{"formula": "Ra₄SnSiS₈", "sg": "Pmc2₁", "xc": "r2SCAN+rVV10", "crystal density [g cm⁻³]": 5.37, "energy relative to the most stable decomposition products [meV/atom]": 15, "crystal binding energy relative to isolated atoms [eV atom⁻¹]": 4.57}
{"formula": "NaPrSe2", "sg": "R-3m", "xc": "r2SCAN+rVV10", "crystal density [g cm⁻³]": 4.89, "energy relative to the most stable decomposition products [meV/atom]": -64}
{"formula": "Sr₂₃Ca₈CrO₃₂", "sg": "P4/mmm", "xc": "r2SCAN0", "crystal density [g cm⁻³]": 4.70, "energy relative to the most stable decomposition products [meV/atom]": 62}
{"formula": "kieserite-type NiSeO₄·H₂O", "xc": "r2SCAN+U", "crystal density [g cm⁻³]": 3.91, "energy relative to the most stable decomposition products [meV/atom]": -34, "observed": "density 3.932 g/cm³ (298 K, X-ray density, X-ray powder diffraction)"}
{"formula": "CaCdO₂", "sg": "R3̄m", "xc": "r²SCAN", "crystal density [g cm⁻³]": 5.75, "energy relative to the most stable decomposition products [meV/atom]": 1, "crystal binding energy relative to isolated atoms [eV atom⁻¹]": 4.46}
{"formula": "PdTeI", "sg": "P4₂/mmc", "xc": "r²SCAN", "crystal density [g cm⁻³]": 6.58, "energy relative to the most stable decomposition products [meV/atom]": -33, "crystal binding energy relative to isolated atoms [eV atom⁻¹]": 2.90, "DOS(EF) [per eV per atom]": 0.28}
{"formula": "Li₂HfN₂", "sg": "P3̄m1", "xc": "r²SCAN", "crystal density [g cm⁻³]": 7.40, "energy relative to the most stable decomposition products [meV/atom]": -111, "crystal binding energy relative to isolated atoms [eV atom⁻¹]": 5.20}
{"formula": "inverse spinel Zn₂SnO₄", "sg": "Imma", "xc": "r²SCAN", "crystal density [g cm⁻³]": 6.40, "energy relative to the most stable decomposition products [meV/atom]": 17, "crystal binding energy relative to isolated atoms [eV atom⁻¹]": 4.19, "observed": "Zn2SnO4 (spinel, Fd-3m): density 6.393 g/cm³ (X-ray density)"}